[DFT (LDA)] monoclinic Pd4Cu3InSn [#8]: density of states within about 0.4 eV of the Fermi level = 0.344 states/eV per atom
[vdW-DF-cx] orthorhombic ZrRh2 [#62]: theoretical band gap = 0.00 eV
[HISS] orthorhombic VNbO4 [#51]: theoretical band gap = 1.91 eV
[DFT-HSE06] LaIn2BiSe4 [P2/m], S substituting for Se (next to 2 Bi, 3 In and 1 La), 1 in 16 (remark: doubtful: it includes the strain energy of another functional's geometry): substitution energy = 0.00 eV
[DFT-HSE06] Zr5Ga3O [P63/mcm], Pb substituting for Zr (17-fold site), 1 in 20: density of states within about 0.4 eV of the Fermi level = 0.445 states/eV per atom
[DFT-PBEsol] trigonal Zr2N2S [#164]: formation energy = -1.85 eV per atom
[PBEsol+D3(BJ)] SrMgAg2Ga2, thin film exposing the (10-10) face, about 12 Å thick, with Hg for the outermost Ag: work function = 4.23 eV
[DFT-r2SCAN] UBi2O6 [P-3m1], (11-20) surface, 7.7 Å film: surface energy = 0.52 J/m²
[DFT-r2SCAN] tetragonal Ni4Cu4Zn [#139]: density of states within about 0.2 eV of the Fermi level = 0.788 states/eV per atom
[BEEF-vdW] orthorhombic NbRu4CuAl4 (010) surface [#38], 6.3 Å film: density of states within about 0.2 eV of the Fermi level = 0.529 states/eV per atom
[DFT (LDA)] tetragonal TiAgCuAl (110) surface [#99], 8.0 Å film: density of states within about 0.2 eV of the Fermi level = 0.896 states/eV per atom
[SCAN+rVV10] monoclinic silica [#12], As incorporated on the O sublattice (AsO) (site 8 of 8), 1 in 24: theoretical gap between filled and empty levels = 1.932 eV